Calculated properties

| Compound | System | Theory | Remark | Result |
|---|---|---|---|---|
| NMe2Pr adsorbed on bare Cu(111) | intact molecule, surface coverage 1.14 nm^-2 | r²SCAN+rVV10 | this method missed its lab check | adsorption energy, defined as E(adsorbate/surface) − E(surface) − E(free adsorbate) -1.15 eV |
| acetic acid adsorbed on α-cristobalite SiO2(101) with 4.9 single silanols per nm² | intact molecule, surface coverage 0.61 nm^-2 | rev-vdW-DF2//r²SCAN+rVV10 | the same calculation in r2SCAN+rVV10 missed its lab check | adsorption energy, defined as E(adsorbate/surface) − E(surface) − E(free adsorbate) -0.85 eV |
| atomic Cl adsorbed on Si(111), with one H on each top Si atom | coverage 0.87 per nm² | HSE06-D3//r²SCAN+rVV10 | not checked against measurements; a bond of the surface opens | adsorption energy, defined as E(adsorbate/surface) − E(surface) − E(free adsorbate) -1.57 eV; adsorption energy E_ads, with ½ E(Cl2) as the adsorbate reference -0.25 eV |
| Al(CH3CH(CH2)CH3)2(CH3) adsorbed on Al-terminated γ-TiAl(110) | - | r²SCAN+rVV10//rev-vdW-DF2 | the same calculation in rev-vdW-DF2 missed its lab check; the slab's lower magnetic state isn't used | energy of adsorption (negative = exothermic) -1.39 eV; formation energy with Al(s), CH4(g) and H2(g) as reference states 5.20 eV |
| H2O adsorbed on bare Ge(100), with buckled dimers (p(2×2)) | coverage 0.78 per nm², intact | rev-vdW-DF2//r²SCAN+rVV10 | the same calculation in r2SCAN+rVV10 missed its lab check | adsorption energy, defined as E(adsorbate/surface) − E(surface) − E(free adsorbate) -0.48 eV |
| Al/Ni-terminated NiAl(110) with adsorbed AlF2I | - | r²SCAN+rVV10//rev-vdW-DF2 | the same calculation in rev-vdW-DF2 missed its lab check; a bond is so stretched that an adsorbate may be little more than its pieces | energy of adsorption (negative = exothermic) -2.46 eV; E_f (vs. Al(s), HF(g), HI(g), H2(g)) -5.93 eV |
| SiMe3F adsorbed on bare TiN(100) | coverage 0.86 per nm², intact | r²SCAN+rVV10 | this method missed its lab check | adsorption energy, defined as E(adsorbate/surface) − E(surface) − E(free adsorbate) -0.78 eV |
| H atom adsorbed on bare MgO(100) | adsorbate loading of 0.71 per nm² | r²SCAN+rVV10 | not checked against measurements | adsorption energy, defined as E(adsorbate/surface) − E(surface) − E(free adsorbate) -0.67 eV; adsorption energy E_ads, with ½ E(H2) as the adsorbate reference 1.66 eV |
| SiHCl3(ads) on bare α-phase Al2O3(0001) | intact molecule, surface coverage 0.73 nm^-2 | ωB97M-V//r²SCAN+rVV10 | not checked against measurements; at best metastable, as a reacted form is lower in r2SCAN+rVV10; a bond of the surface opens | adsorption energy, defined as E(adsorbate/surface) − E(surface) − E(free adsorbate) -1.33 eV |
| BF3 on an unpassivated rutile TiO2(110) surface | intact molecule, surface coverage 0.87 nm^-2 | rev-vdW-DF2//r²SCAN+rVV10 | not checked against measurements; depends on the slab's thickness; at best metastable, as a reacted form is lower in r2SCAN+rVV10 | adsorption energy, defined as E(adsorbate/surface) − E(surface) − E(free adsorbate) -0.80 eV |
| O2 adsorbed on O-precovered Rh(111) with 9.9 O atoms per nm² | periodic surface cell of 1.01 square nanometres | r²SCAN+rVV10//rev-vdW-DF2 | the same calculation in rev-vdW-DF2 missed its lab check on clean surfaces; the layer rearranges into a higher form than its reference, and a lower one may exist; the search may have missed a lower arrangement of the layer; the slab's lower magnetic state isn't used | energy of adsorption (negative = exothermic) -0.30 eV |
| MoOCl4 adsorbed on Co(0001), with a full layer of H in fcc hollows | coverage 1.19 per nm², intact | vdW-DF2 | not checked against measurements | adsorption energy, defined as E(adsorbate/surface) − E(surface) − E(free adsorbate) -0.88 eV |
| MgCp2 adsorbed on a free monolayer of WSe2 | intact molecule, surface coverage 0.66 nm^-2 | HSE06-D3//r²SCAN+rVV10 | not checked against measurements | adsorption energy, defined as E(adsorbate/surface) − E(surface) − E(free adsorbate) -0.70 eV |
| H2 on Si-terminated tetragonal MoSi2(112) with 14.5 preadsorbed O atoms per nm² | periodic surface cell of 1.24 square nanometres | r²SCAN+rVV10//rev-vdW-DF2 | the same calculation in rev-vdW-DF2 missed its lab check on clean surfaces; the surface itself rearranges; the layer has a lower arrangement that the search missed; may include a further rebuilding of the surface | energy of adsorption (negative = exothermic) -0.10 eV; coverage-induced change in adsorption energy from the clean surface (positive if weaker) -0.04 eV |
| MoCl5 adsorbed on Si0.5Ge0.5(100)-(2×1), with one Cl on each dimer atom | coverage 0.82 per nm², intact | HSE06-D3//r²SCAN+rVV10 | not checked against measurements; one random arrangement of the alloy | adsorption energy, defined as E(adsorbate/surface) − E(surface) − E(free adsorbate) -0.53 eV |
| I* on Si-precovered, Ni/Si-terminated NiSi(111) (2.6 Si*/nm²) | periodic surface cell of 1.16 square nanometres | rev-vdW-DF2 | this method missed its lab check on clean surfaces | energy of adsorption (negative = exothermic) -2.49 eV; coverage-induced change in adsorption energy from the clean surface (positive if weaker) 0.31 eV |
| SiH3F adsorbed on Ir(211) | - | RPBE//rev-vdW-DF2 | the same calculation in rev-vdW-DF2 missed its lab check; some starts fell apart, so it may be short-lived | energy of adsorption (negative = exothermic) 0.18 eV; reaction energy to form it from the gases HF, SiH4 and H2 -0.80 eV |
| SiH(NMe2)3 adsorbed on bare bixbyite Y2O3(111) | coverage 0.52 per nm², intact | r²SCAN+rVV10 | not checked against measurements; at best metastable, as a reacted form is lower in r2SCAN+rVV10 | adsorption energy, defined as E(adsorbate/surface) − E(surface) − E(free adsorbate) -1.67 eV |
| C2H6 adsorbate on a Si/Ti-terminated (131) slab of C54-type TiSi2 (bulk axes a < b < c) | - | r²SCAN+rVV10//rev-vdW-DF2 | the same calculation in rev-vdW-DF2 missed its lab check | energy of adsorption (negative = exothermic) -0.65 eV; ΔE_form (ref. CH4(g) and H2(g)) 0.15 eV |
| CH2NH adsorbate on the aluminum-terminated (001) face of θ-CuAl2 | - | r²SCAN+rVV10//rev-vdW-DF2 | the same calculation in rev-vdW-DF2 missed its lab check | energy of adsorption (negative = exothermic) -2.85 eV; reaction energy to form it from the gases CH4, NH3 and H2 -0.16 eV |
| methanol on clean Ni(111) | intact molecule, surface coverage 1.20 nm^-2 | vdW-DF2 | the same calculation in r2SCAN+rVV10 missed its lab check | adsorption energy, defined as E(adsorbate/surface) − E(surface) − E(free adsorbate) -0.46 eV |
| adsorbed CO on Ru(10-11) | - | r²SCAN+rVV10//rev-vdW-DF2 | the same calculation in rev-vdW-DF2 missed its lab check | energy of adsorption (negative = exothermic) -2.37 eV; reaction energy to form it from the gases CH4, H2O and H2 0.70 eV |
| OH on clean Ti(0001) | intact molecule, surface coverage 0.84 nm^-2 | r²SCAN+rVV10 | this method missed its lab check; the slab's magnetism is unchecked; the slab's magnetism is probably much exaggerated; at best metastable, as a reacted form is lower in r2SCAN+rVV10 | adsorption energy, defined as E(adsorbate/surface) − E(surface) − E(free adsorbate) -5.67 eV |
| H2 on 4H-SiC(0001) terminated by one OH group per surface Si atom | intact molecule, surface coverage 1.02 nm^-2 | r²SCAN+rVV10 in VASP | not checked against measurements; an idealized termination | adsorption energy, defined as E(adsorbate/surface) − E(surface) − E(free adsorbate) -0.05 eV |
| BH3 adsorbed on Cl-precovered Mo(110) with 8.9 Cl atoms per nm² | periodic surface cell of 1.12 square nanometres | rev-vdW-DF2 | this method missed its lab check on clean surfaces; the layer rearranges into a higher form than its reference, and a lower one may exist | energy of adsorption (negative = exothermic) -1.22 eV; coverage-induced change in adsorption energy from the clean surface (positive if weaker) 1.75 eV |
| SiH4 on Co/Si-terminated CoSi(100) at an initial Co adatom coverage of 20.5 × 10¹⁴ cm⁻² | periodic surface cell of 1.17 square nanometres | RPBE//rev-vdW-DF2 | the same calculation in rev-vdW-DF2 missed its lab check on clean surfaces; it may split as it lands | energy of adsorption (negative = exothermic) -1.00 eV |
| trimethyl(pyrrolidino)silane adsorbed on bare W(110) | intact molecule, surface coverage 0.88 nm^-2 | vdW-DF2 | the same calculation in r2SCAN+rVV10 missed its lab check | adsorption energy, defined as E(adsorbate/surface) − E(surface) − E(free adsorbate) -0.70 eV |
| NH2 on chlorinated m-HfO2(-111) with 2.3 on-top and 6.9 bridge-bonded Cl per nm² | intact molecule, surface coverage 0.76 nm^-2 | ωB97M-V//r²SCAN+rVV10 | not checked against measurements | adsorption energy, defined as E(adsorbate/surface) − E(surface) − E(free adsorbate) -0.73 eV |
| TiCl4 adsorbed on fluorinated bixbyite In2O3(111), with 10.1 F per nm² | coverage 0.56 per nm², intact | r²SCAN+rVV10 | not checked against measurements; distant slab atoms move, so it may depend on the cell's size; one of several forms of this termination; at best metastable, as a reacted form is lower in r2SCAN+rVV10; a bond of the surface opens | adsorption energy, defined as E(adsorbate/surface) − E(surface) − E(free adsorbate) -1.95 eV |
| hexafluorobutadiene adsorbed on a free monolayer of MoS2, with one top S in 16 missing | intact molecule, surface coverage 0.72 nm^-2 | r²SCAN+rVV10 | not checked against measurements | adsorption energy, defined as E(adsorbate/surface) − E(surface) − E(free adsorbate) -0.48 eV |
| O2 adsorbed at the fluorinated (-111) face of monoclinic ZrO2, 18.0 F per square nanometre | intact molecule, surface coverage 0.75 nm^-2 | HSE06-D3//r²SCAN+rVV10 | not checked against measurements; the surface is metastable, as it has a lower form | adsorption energy, defined as E(adsorbate/surface) − E(surface) − E(free adsorbate) -0.12 eV |
| N2/wurtzite ZnO(10-10) adsorption system, fluorinated surface with 11.9 fluorine atoms/nm² | intact molecule, surface coverage 0.75 nm^-2 | HSE06-D3//r²SCAN+rVV10 | not checked against measurements; the surface is metastable, as it has a lower form | adsorption energy, defined as E(adsorbate/surface) − E(surface) − E(free adsorbate) -0.17 eV |